Compound & Symmetry & Case & Theory & Calculated lowest direct band-gap energy E$_{dir}$ [eV] \\
\hline
TaYBa$_2$F$_{12}$ & C222 & ε_[010] = -1%, uniaxial & GLLB-SC & 8.324 \\